Calculated properties

clean (010)-oriented NiSi surface (Pnma convention, b shorter than a and c), N atom (bonded to 2 C and Si, and to Si of the surface) of intact adsorbed SiH2(NEt2)2, adsorbate coverage of 0.44 per nm² by r2SCAN+rVV10 (remark: the thin slab distorts; the surface is metastable, as it has a lower form) => minimum N–C bond length 1.49 angstrom, largest bond length d(N–C) 1.50 angstrom, d(N–Si) 1.91 angstrom, adsorbate–substrate bond distance d(N–Si) 1.95 angstrom, height relative to the topmost heavy atom of the surface before adsorption 2.0 angstrom
bare Ru(0001), N atom (bonded to 2 C and Si; one of 2 alike) of intact adsorbed SiH2(NEt2)2, coverage 0.63 per nm² by r2SCAN+rVV10 (remark: at best metastable, as a reacted form is lower) => minimum N–C bond length 1.44 angstrom, largest bond length d(N–C) 1.46 angstrom, d(N–Si) 1.72 angstrom, height relative to the topmost heavy atom of the surface before adsorption 3.9 angstrom